Computed values

Crystal & Symmetry & Method & Result \\
\hline
Ag$_{2}$F$_{18}$Hg$_{2}$Ti & P$\bar{3}$ & r2SCAN+rVV10 & modulus of rigidity (G) 5 GPa; modulus of elasticity 15 GPa \\
MgS$_{10}$Sc$_{8}$Si & P$\bar{1}$ & DFT (LDA) & bulk modulus K 82 GPa \\
SbSe$_{6}$Si$_{2}$Tl & P$\bar{1}$ & r2SCAN+rVV10 & net magnetization 0.00 μ_B/atom \\
O$_{6}$Pt$_{3}$Sr & Immm & DFT (r2SCAN) & mean atomic volume 11.8 Å3/atom \\